Q: What does r2SCAN on r2SCAN+rVV10 geometries give for a slab model of the monoclinic HfO₂ (111) surface (P21/c, free-standing, 6 cation layers) (clean surfaces, 2 Al substituting for Hf and 1 O vacancy per 49 Å² cell, dopants in the subsurface (second) cation layer) (remark: the same calculation in r2SCAN+rVV10 missed its lab check)?
A: The E(Al in the given layer) − E(Al at the film center) is -0.503 eV per Al.

Q: What does LDA on r2SCAN+rVV10 geometries give for a slab model of the tetragonal ZrO₂ (101) surface (P42/nmc, free-standing, 6 cation layers) (hkl for a, b, c = 3.6, 3.6, 5.2 Å, (1×2) lateral supercell, no adsorbates, 2 Al_Zr and 1 V_O in each 91 Å² surface cell, dopants in the first subsurface cation layer) (remark: the same calculation in r2SCAN+rVV10 missed its lab check; includes a move of the O vacancy to the surface)?
A: The E(Al in the given layer) − E(Al at the film center) is -0.479 eV per Al.